DFT results

| compound | system | method | remark | result |
|---|---|---|---|---|
| hydrolytic cleavage of the Si-Si bond of SiH2F-SiH3 in liquid water (cluster model for Si) | 3 further explicit waters, in pure water, associative path | LC-ωPBE-D3(BJ)/SMD//B3LYP-D4 | this method missed its lab check; the vibrations don't confirm a saddle | overall free-energy barrier ΔG‡ (25 °C, largest climb from the reactants or any earlier minimum) 104.5 kJ mol⁻¹; log10 of the Eyring rate constant per bond (s⁻¹) in pure water at 25 °C -5.5 |
| Si-N cleavage reaction in the SiN_x wet etch by aqueous H2SO4 (model cluster Si(NHSiH3)2(OH)-NHSiH3) | 3 further explicit waters, etchant at 1 mol/L, its parts already together, associative path | r2SCAN-D4/SMD//B3LYP-D4 | this method missed its lab check; ωB97M-V's Si-N barriers are far below those from measured etch rates | overall free-energy barrier ΔG‡ (25 °C, largest climb from the reactants or any earlier minimum) 24.3 kJ mol⁻¹; log10(k_Eyring/s⁻¹) per bond at 25 °C with 1 mol/L pre-associated etchant 8.5 |
| Ge–Ge bond scission in the Ge model cluster Ge(OH)3–GeH3 by F⁻(aq) | 3 further explicit waters, etchant at 1 mol/L, associative path | ωB97M-V/SMD//B3LYP-D4 | this method missed its lab check; ωB97M-V's barriers for Ge and SiGe are far above those from measured etch rates | overall free-energy barrier ΔG‡ (25 °C, largest climb from the reactants or any earlier minimum) 131.1 kJ mol⁻¹; log10(k_Eyring/s⁻¹) per bond at 25 °C with 1 mol/L etchant -10.2; log10 k_Eyring (second order, per bond, k in L mol⁻¹ s⁻¹, dilute limit, 25 °C) -10.2 |
| breaking of the Ti-O bond in a cluster model of TiO2, Ti(OH)3-OTi(OH)3, on reaction with H2PO4⁻ in the aqueous phase | 3 further explicit waters, etchant at 1 mol/L, a path on which the metal first binds the new group | LC-ωPBE-D3(BJ)/SMD//B3LYP-D4 | this method missed its lab check; the metal has fewer neighbors than in many solids, so may react far more easily than its film; the metal may hold too few waters; ωB97M-V's barriers on metals are below measured ones; forms with a further bridge, which can be much lower, were left out | overall free-energy barrier ΔG‡ (25 °C, largest climb from the reactants or any earlier minimum) 56.2 kJ mol⁻¹; log10(k_Eyring/s⁻¹) per bond at 25 °C with 1 mol/L etchant 2.9 |
| Si-N cleavage reaction in the SiN_x wet etch by aqueous HF (model cluster Si(NH2)(OH)2-NHSiH3) | 3 further explicit waters, etchant at 1 mol/L, associative path | PBE0-D3(BJ)/SMD//B3LYP-D4 | this method missed its lab check; probably overstates the barrier, as another protonated group would leave first; ωB97M-V's Si-N barriers are far below those from measured etch rates | overall free-energy barrier ΔG‡ (25 °C, largest climb from the reactants or any earlier minimum) 52.2 kJ mol⁻¹; log10(k_Eyring/s⁻¹) per bond at 25 °C with 1 mol/L etchant 3.6 |
| breaking of the Si-O bond in a cluster model of SiO2, Si(OSiH3)2F-OSiH3, on reaction with HF2⁻ in the aqueous phase | 3 further explicit waters, etchant at 1 mol/L, associative path | LC-ωPBE-D3(BJ)/SMD//B3LYP-D4 | this method missed its lab check; B3LYP-D4 and ωB97M-V disagree, so the saddle may be misplaced | overall free-energy barrier ΔG‡ (25 °C, largest climb from the reactants or any earlier minimum) 55.0 kJ mol⁻¹; log10(k_Eyring/s⁻¹) per bond at 25 °C with 1 mol/L etchant 3.2 |
| the aqueous cleavage of the Si-C bond of Si(OH)F2-CH3 (a cluster model of a low-k organosilicate) by F⁻ | 3 further explicit waters, etchant at 1 mol/L, associative path | r2SCAN-D4/SMD//B3LYP-D4 | this method missed its lab check | overall free-energy barrier ΔG‡ (25 °C, largest climb from the reactants or any earlier minimum) 135.7 kJ mol⁻¹; log10(k_Eyring/s⁻¹) per bond at 25 °C with 1 mol/L etchant -11.0 |
| aqueous cleavage of the Al-O bond of Al(OH)2(H2O)-OSi(OH)3 (a cluster model of a silicate of Al) by water (helped by NH3) | 3 further explicit waters, etchant at 1 mol/L, hydrolysis | r2SCAN-D4/SMD//B3LYP-D4 | this method missed its lab check; the metal has fewer neighbors than in many solids, so may react far more easily than its film; the metal may hold too few waters; ωB97M-V's barriers on metals are below measured ones; forms with a further bridge, which can be much lower, were left out | overall free-energy barrier ΔG‡ (25 °C, largest climb from the reactants or any earlier minimum) 76.3 kJ mol⁻¹; log10(k_Eyring/s⁻¹) per bond at 25 °C with 1 mol/L etchant -0.6 |
| aqueous oxidation of the Si-Si bond of SiH2(OH)-Si(SiH3)(GeH3)2 (a cluster model of SiGe) by HO2⁻ | 3 further explicit waters, etchant at 1 mol/L, multistep oxidation | ωB97M-V/C-PCM//B3LYP-D4 | this method missed its lab check | overall free-energy barrier ΔG‡ (25 °C, largest climb from the reactants or any earlier minimum) 25.1 kJ mol⁻¹; log10(k_Eyring/s⁻¹) per bond at 25 °C with 1 mol/L etchant 8.4 |
| breaking of the W-O bond in a cluster model of WO3, WO2(OH)-OWO2OH, on reaction with OH⁻ in the aqueous phase | 1 further explicit water, etchant at 1 mol/L, hydrolysis | ωB97M-V/C-PCM//B3LYP-D4 | this method missed its lab check; the metal has fewer neighbors than in many solids, so may react far more easily than its film; the metal may hold too few waters; with so few waters the separated reactants lie too high, so the etchant seems too reactive; ωB97M-V's barriers on metals are below measured ones; forms with a further bridge, which can be much lower, were left out | overall free-energy barrier ΔG‡ (25 °C, largest climb from the reactants or any earlier minimum) 0.0 kJ mol⁻¹; log10(k_Eyring/s⁻¹) per bond at 25 °C with 1 mol/L etchant 12.8 |
| aqueous-phase scission of the tin–oxygen bond in Sn(OH)3-OSn(OH)3 (a molecular model for SnO2) by the F⁻ ion | no further explicit waters, etchant at 1 mol/L, a path on which the metal first binds the new group | PBE0-D3(BJ)/SMD//B3LYP-D4 | this method missed its lab check; the metal has fewer neighbors than in many solids, so may react far more easily than its film; the metal may hold too few waters; with so few waters the separated reactants lie too high, so the etchant seems too reactive; ωB97M-V's barriers on metals are below measured ones; forms with a further bridge, which can be much lower, were left out | overall free-energy barrier ΔG‡ (25 °C, largest climb from the reactants or any earlier minimum) 101.2 kJ mol⁻¹; log10(k_Eyring/s⁻¹) per bond at 25 °C with 1 mol/L etchant -4.9 |
| aqueous reaction of the OH⁻ anion with Zn(OH)(H2O)2-OSn(OH)3 (a model cluster for oxides of In, Ga, Zn or Sn, including IGZO and ITO) that breaks the Zn-O bond | 3 further explicit waters, etchant at 1 mol/L, hydrolysis | PBE0-D3(BJ)/SMD//B3LYP-D4 | this method missed its lab check; the metal has fewer neighbors than in many solids, so may react far more easily than its film; the metal may hold too few waters; ωB97M-V's barriers on metals are below measured ones; forms with a further bridge, which can be much lower, were left out | overall free-energy barrier ΔG‡ (25 °C, largest climb from the reactants or any earlier minimum) 57.1 kJ mol⁻¹; log10(k_Eyring/s⁻¹) per bond at 25 °C with 1 mol/L etchant 2.8 |